{"formula": "AlCoRhTi", "sg": "P4mm", "case": "neutral Al vacancy defect (Vac_Al), vs. pure elements, 32 atoms/cell", "xc": "DFT (PBEsol)", "formation enthalpy [eV]": 2.37}